r2SCAN+rVV10 predicts that an N atom (bonded to H and 2 C) of gaseous N,N'-diisopropyl-N'',N''-dimethylguanidine (Hguan) (isolated, in vacuum) has a bond length N-H of 1.01 Å, a shortest bond length N-C of 1.40 Å and a longest bond length N-C of 1.47 Å.

HSE06-D3(BJ)//r2SCAN+rVV10 gives the reaction Al(dmae)* + 2 F* → Al vacancy + AlF2(dmae)(g) (dmae = 2-dimethylaminoethoxide) at a top Al atom (originally bonded to 3 O and 3 F) on fluorinated α-Al<sub>2</sub>O<sub>3</sub> (0001) surface with an F coverage of 15.3 nm⁻² (A = 1.37 nm² per surface cell) (remark: not checked against measurements) a desorption energy of the etch product of 3.75 eV.

B2GP-PLYP-D3(BJ)//ωB97X-D3(BJ) gives the loss of H⁻ from V(O)H on gas-phase electron attachment to leave neutral VO (remark: not checked against measurements) a thermochemical threshold energy at 0 K of 1.88 eV.

ωB97M-V/SMD//B3LYP-D4 with 12 explicit outer waters gives [Ge(C<sub>6</sub>H<sub>5</sub>O<sub>7</sub>)(OH)<sub>2</sub>(H<sub>2</sub>O)]− in water (octahedral, singlet, ligand bound by 1 alcohol O and 2 carboxyl O, protonated at carboxyl O; ligand, in any protonation state: citrate) a total intrinsic atomic orbital charge on the outer waters of -0.26 e.

rev-vdW-DF2 predicts that Ni(cyclo[CCHCHCHCH])(CH2CHCH2) adsorbed on Al/Ni-terminated NiAl(110) precovered with 12.8 Al per nm² (lateral cell area: 0.94 nm²) (remark: the surface itself rearranges; an adsorbed state may be short-lived) has a shortest bond from adsorbate Ni to surface Al of 2.48 Å, a shortest bond from adsorbate C to surface Al of 2.03 Å, a longest Ni-C bond length within the adsorbate of 2.32 Å and a longest C-C bond length within the adsorbate of 1.47 Å.

transition-state theory on rev-vdW-DF2//r2SCAN+rVV10 gives the reaction C4H10O3P* + H2O → BuPO3H2 + OH* at a full inhibitor layer of butylphosphonic acid (bound by BuPO3H2 → PC4H10O3* + ½ H2; 5.4 per nm²) on clean Cu(111) surface (cell footprint 1.48 nm², gas pressure set to 10 Pa) (remark: r2SCAN+rVV10 missed its lab check on layers' densities and losses; includes a rearrangement of the surface; other bonds change too) a Arrhenius activation energy of the reaction from the adsorbed state (250 °C) of 0.60 eV and a log10 of the rate constant of the reaction from the adsorbed state in s⁻¹ (250 °C) of 7.8.

r2SCAN with HSE06 band edges predicts that a Sc<sub>Mg</sub> center in rutile magnesium fluoride (remark: such peaks were too low in GaN; this method missed its lab check on levels) has an emission peak if radiative (hole capture at charge 0) of 5.85 eV.

r2SCAN on r2SCAN+rVV10 geometries gives the reaction Si-O + HF → Si-F + H-O of one molecule with one Si-O bond in Si<sub>30</sub>C<sub>10</sub>O<sub>55</sub>H<sub>30</sub> supercell representing OSG (SiCOH) with 1 terminal methyl per 3 Si (representative scissile bond of 1.61 Å, attacked Si center 4-fold coordinated by O, departing O 2-fold by Si with a bond angle of 132°) (remark: not checked against measurements; the glass is a bond-switching model) an energy of the molecule beside the bond before it reacts (relative to the free gas and the empty glass) of -0.34 eV.

harmonic transition-state theory on RPBE//rev-vdW-DF2 predicts that the reaction MoF<sub>6</sub>* + Al* → MoF<sub>5</sub>* + AlF* on the Mo(110) surface (remark: the barrier may be too low, as DFT didn't follow the whole path) has a log10 of the backward rate constant in s⁻¹ (300 °C, per site at unit coverages) of -10.2.

optB88-vdW//rev-vdW-DF2 gives the reaction NbHCp2* → NbCp2* + H* on Si-terminated NbSi2(10-12) (remark: this method puts whole depositions too far uphill) a reaction energy (each species adsorbed separately) of 0.14 eV.

r2SCAN+rVV10 predicts that a gain peak (mostly the umbrella of CH3 bonded to Si) in the infrared difference spectrum (after less before, reacting groups only, field normal to the surface, 20 cm-1 line width) of the step Si-H* + SiMe3(NMe2) → Si-SiMe3* + HNMe2 on hydrogen-terminated Si<sub>0.5</sub>Ge<sub>0.5</sub>(100) (2×1 reconstruction, one hydrogen atom at each end of every dimer) (A<sub>cell</sub> = 1.2 nm²) (remark: not checked against measurements; this method's intensities are noisy on Si and Ge, and weak ones by twofold or more; one random arrangement of the alloy; the product may have lower forms) has an infrared intensity gained (per cell, as that of one line of the same height) of 4.8 km/mol.

B2GP-PLYP-D3(BJ)//ωB97X-D3(BJ) predicts that the gas-phase ion-pair formation e⁻ + FeCpCl(CO)2 → FeCpCl(CO)⁻ + CO⁺ + e⁻ (remark: not checked against measurements; the double hybrid and the other functionals disagree; a ground state's spin is unsure; spin-contaminated) has a thermochemical threshold energy at 0 K of 14.24 eV.

PBEsol predicts that substitutional Ru on Al sites at the Σ3 (111)[1-10] STGB in CsCl-structured RuAl (with 1.62 solute atoms per square nanometre) (remark: not checked against measurements) has a segregation energy from the same sort of site in bulk RuAl (negative if bound) (most stable site) of -0.65 eV.

r²SCAN predicts that Ru<sub>2</sub>BaGe<sub>2</sub> in Fddd, orthorhombic (r²SCAN geometry, a < b < c setting) has a ballistic conductance per area (across the (111) plane) of 0.141 ×10¹⁵ S/m².

LAK on r2SCAN geometries predicts that an O atom (bonded to 1 In and 2 Ga; 3.32 Å from the defect) at interstitial H (charge +1; as a hydroxyl; nearest metals Ga at 2.4 Å, In at 2.5 Å, Zn at 2.8 Å, Ga at 2.9 Å and In at 3.4 Å) in amorphous In-Ga-Zn oxide (In:Ga:Zn = 2:2:1) (remark: such values missed their lab check; a learned potential made the glass) has a quadrupole coupling C_Q of ¹⁷O of 4.63 MHz.

scalar-relativistic LDA gives an isolated pair of neutral Te and Tl atoms (lowest electronic state found, relative to the separate atoms) (remark: not checked against measurements; lacks spin-orbit coupling, which matters here) an interaction energy (2 Å apart) of 1.493 eV, an interaction energy (2.2 Å apart) of -1.653 eV and an interaction energy (2.4 Å apart) of -2.868 eV.